{"compound": "Ag2BiSbS4", "space_group": "Imma, no. 74", "system": "vacancy on the sulfur sublattice, site 8h at 0 0.0 0.75, in the growth that favours it most", "method": "r2SCAN with HSE06 band edges", "remark": "further charges may be stable; By its imaginary polar vibration the perfect crystal would distort at 0 K, and these numbers are for the undistorted form", "formation energy in the +2 charge state with the Fermi level at the valence band maximum [eV]": -0.14, "formation energy in the +1 charge state with the Fermi level at the valence band maximum [eV]": 0.62, "formation energy in the 0 charge state with the Fermi level at the valence band maximum [eV]": 0.69}
{"compound": "UTeSe(100) surface", "space_group": "Pnma, no. 62", "system": "Te-terminated, with Se beneath", "method": "r2SCAN+rVV10", "average surface stress (f_xx + f_yy)/2 (positive in tension) [N/m]": 1.7}
{"compound": "LuFe2Si2(001) surface", "space_group": "I4/mmm, no. 139", "system": "Lu-terminated, with Si beneath", "method": "DFT-r2SCAN", "work function Φ [eV]": 2.71}
{"compound": "HfZrO4", "space_group": "Pc", "system": "Al on Zr's site next to La on Zr's site, an ordered alloy", "method": "DFT-HSE06", "remark": "the host may rearrange around Al_Zr–La_Zr(0)", "binding energy (positive if bound) for Al_Zr⁰ + La_Zr⁰ ⇌ (Al_Zr–La_Zr)⁰ [eV]": 1.57}